{"compound": "SiO2(101) surface (α-cristobalite) bearing 4.9 OH/nm² as single silanols", "system": "reaction O-Ti(C5H5)(NMe2)2* + O3 → O-Ti(NMe2)2(C5H5O3)* (oxidant's insertion; following O-H* + TiCp(NMe2)3 → O-Ti(C5H5)(NMe2)2* + HNMe2; the grafted Ti is bonded to one O of the surface), cell cross-section 1.63 nm² parallel to the surface", "method": "transition-state theory on r²SCAN+rVV10", "remark": "not checked against measurements; a higher saddle may lie on the way; an electron probably moves on adsorption; one determinant describes ozone poorly; the surface has already gained unpaired spins", "log10 of the surface reaction rate constant in s⁻¹, starting from the adsorbed state, at 100 °C": 0.8, "log10 of the surface reaction rate constant in s⁻¹, starting from the adsorbed state, at 200 °C": 3.2, "log10 of the surface reaction rate constant in s⁻¹, starting from the adsorbed state, at 300 °C": 4.7, "log10 of the surface reaction rate constant in s⁻¹, starting from the adsorbed state, at 400 °C": 5.8}
{"compound": "β-Si3N4(0001) surface with 6.0 NH2 groups and 6.0 NH groups per nm²", "system": "etch step (*N)TiF3 + HCl(g) → *NH + TiClF3(g) (HCl breaking the last Ti-N back bond; once the site has reacted with 2 HF; Ti in place of the reacting Si atom; the site also has a dative bond to *NH; the site also has a dative bond to *NH2), computational cell spanning 1.50 nm² in the surface plane", "method": "transition-state theory on r²SCAN+rVV10", "remark": "this method missed its lab check on barriers; a higher saddle may lie on the way; a lower path may exist; a proton is already shared or passed in the adsorbed state; the reference surface relaxed to a lower form", "log10 k (k in s⁻¹, reaction from the adsorbed state, 25 °C)": -55.0, "log10 k (k in s⁻¹, reaction from the adsorbed state, 250 °C)": -25.6, "log10 k (k in s⁻¹, reaction from the adsorbed state, 600 °C)": -9.9}
{"compound": "otherwise unpassivated Si(001)-(2×1)", "system": "reaction SiHCl2* → SiHCl* + Cl* (decomposition of an adsorbed fragment; the group's Cl moves to a surface Si atom that is bonded to its site, and its Si atom bonds to a surface Si atom that is bonded to its site) at neighbouring atoms of two dimers in one row (Si-SiHCl2 and Si-H), cell cross-section 2.36 nm² parallel to the surface", "method": "transition-state theory on r²SCAN+rVV10", "remark": "this method missed its lab check on barriers; the reference surface isn't in its lowest form; the reference surface relaxed to a lower form", "log10 of the rate constant in s⁻¹ at 400 °C": 5.3, "log10 of the rate constant in s⁻¹ at 600 °C": 7.1, "log10 of the rate constant in s⁻¹ at 800 °C": 8.2, "log10 of the rate constant in s⁻¹ at 1000 °C": 8.9}
{"compound": "otherwise unpassivated Ge(001)-(2×1)", "system": "reaction Cl* + H* → HCl(g) (recombinative desorption) at facing atoms of two dimer rows (Ge-Cl and Ge-H), cell cross-section 2.56 nm² parallel to the surface", "method": "transition-state theory on r²SCAN+rVV10", "remark": "this method missed its lab check on barriers; the products lie above the transition state", "log10 of the rate constant in s⁻¹ at 300 °C": 1.8, "log10 of the rate constant in s⁻¹ at 400 °C": 3.6, "log10 of the rate constant in s⁻¹ at 500 °C": 4.8}
{"compound": "hydrogen-passivated silicon (110) surface outside the reaction site", "system": "reaction C2H4(g) → C2H4* (addition to dangling bonds; one C atom bonds to each site) at two top atoms that face each other across a trough (bare Ge and bare Ge), cell cross-section 1.25 nm² parallel to the surface", "method": "transition-state theory on rev-vdW-DF2//r²SCAN+rVV10", "remark": "r2SCAN+rVV10 missed its lab check on barriers", "log10 of the surface reaction rate constant in s⁻¹, starting from the adsorbed state, at 800 °C": 12.2, "log10 of the surface reaction rate constant in s⁻¹, starting from the adsorbed state, at 1000 °C": 12.3}